r2SCAN meta-GGA predicts that C_O + H near the a-Al₂O₃/bixbyite-In₂O₃(001) interface (depth into In₂O₃ (bixbyite) from interface 1: 2.5 Å) (remark: one site in one model; the passivant doesn't stay bonded at the defect; its depth differs with its charge; this method missed its lab check) has an oxygen-hydrogen bond length, charge state +7 of 0.980 Å, a harmonic O-H stretch frequency at charge +7 of 3410 cm^-1, an anharmonic O–H stretching frequency, charge state +7 of 3135 cm^-1, a harmonic O-D bond-stretching wavenumber, charge state q = +7 of 2482 cm^-1 and an anharmonic O-deuterium stretching vibrational frequency in the +7 charge state of 2337 cm^-1.
r2SCAN meta-GGA gives Ge on Ga's site with added H near the interface of Al2O3 on GaN(0001) (in the GaN, 3.5 Å away from interface 1 with Al₂O₃, gallium face (0001)) (remark: one site in one model; the passivant doesn't stay bonded at the defect; its depth differs with its charge; this method missed its lab check) an oxygen-hydrogen bond length, charge state +2 of 0.980 Å, a harmonic O-H stretch frequency at charge +2 of 3516 cm^-1, an anharmonic O–H stretching frequency, charge state +2 of 3305 cm^-1, a harmonic O-D bond-stretching wavenumber, charge state q = +2 of 2560 cm^-1 and an anharmonic O-deuterium stretching vibrational frequency in the +2 charge state of 2448 cm^-1.